DFT results

Task: estimate the r2SCAN meta-GGA result for the (001) surface of KSrRu4P4 (space group Cmmm).
Answer: dissociative adsorption barrier of gas-phase N₂ (r2SCAN) 1.96 eV, ΔE‡_diss(N₂*, r²SCAN) 2.71 eV, r2SCAN transition-state energy for N₂ dissociation 1.96 eV, r2SCAN molecular adsorption energy of N₂ -0.74 eV and r2SCAN energy of N₂ fragments coadsorbed on neighboring sites 0.51 eV